DFT results

GFN1-xTB (tight binding) predicts that brookite (titanium dioxide) (+1.5% biaxial strain in the (100) plane) has a lowest zone-center optical phonon frequency (negative if imaginary) of 81.08 cm⁻¹. DFT (PBEsol) predicts that marcasite-type ruthenium diantimonide in Pnnm (-0.75% biaxial strain in the (100) plane) has a lowest zone-center optical phonon frequency (negative if imaginary) of 87.43 cm⁻¹. DFT (PBE) predicts that RuNi in P4/mmm has a lowest zone-center optical phonon frequency (negative if imaginary) of 173.7 cm⁻¹. DFT (PBE) gives TiSiO4 in F-43m a lowest zone-center optical phonon frequency (negative if imaginary) of -29.76 cm⁻¹. Stillinger-Weber (force field) predicts that Zn₆S₂Se₃Te in P3m1 has a lowest zone-center optical phonon frequency (negative if imaginary) of 39.31 cm⁻¹. PBE+D3(BJ) gives ordered BiSbSe₁.₅Te₁.₅ in Cm (at 3 GPa) a lowest zone-center optical phonon frequency (negative if imaginary) of 34.67 cm⁻¹. MACE-MPA-0 (machine-learned potential) gives ordered In₀.₇₅Ga₀.₂₅N in Cm a lowest zone-center optical phonon frequency (negative if imaginary) of 91.57 cm⁻¹. PET-MAD-S 1.6+D3(BJ) (machine-learned potential) gives Sb₂SSeI₂ in P2₁/m a lowest zone-center optical phonon frequency (negative if imaginary) of 27.65 cm⁻¹. PBE+D3(BJ) predicts that ordered In₀.₇₅Ga₀.₂₅Se₀.₇₅S₀.₂₅ in P3m1 (-1.5% biaxial strain in the (0001) plane) has a lowest zone-center optical phonon frequency (negative if imaginary) of 18.25 cm⁻¹. rev-vdW-DF2 predicts that platinum disulfide in P3̄m1 has a lowest zone-center optical phonon frequency (negative if imaginary) of 291.1 cm⁻¹. SevenNet-0 (machine-learned potential) predicts that Sn₈CoY₂ in P4/mmm has a lowest zone-center optical phonon frequency (negative if imaginary) of 19.94 cm⁻¹. EAM (force field) predicts that PdCo₃Fe₄ in P4/mmm has a lowest zone-center optical phonon frequency (negative if imaginary) of 82.01 cm⁻¹. DFT (PBEsol) predicts that tricalcium tungstate in R3̄ (at 8 GPa) has a lowest zone-center optical phonon frequency (negative if imaginary) of 97.73 cm⁻¹, a direction-averaged optical dielectric constant of 4.108, a static refractive index n(0) averaged over directions of 2.027 and an optical anisotropy Δn (ne − no) of -0.049. DFT (PBE) gives β-sodium disulfide (at 2 GPa) a lowest zone-center optical phonon frequency (negative if imaginary) of 69.74 cm⁻¹, a direction-averaged optical dielectric constant of 4.248 and a static refractive index n(0) averaged over directions of 2.061. DFT (PBE) gives SnPbLi₂ in P4/mmm (-3% uniaxial strain along [110]) a lowest zone-center optical phonon frequency (negative if imaginary) of 20.00 cm⁻¹. PET-MAD-S 1.6 (machine-learned potential) gives InB₃Sb₄ in P4̄3m a lowest zone-center optical phonon frequency (negative if imaginary) of 77.25 cm⁻¹.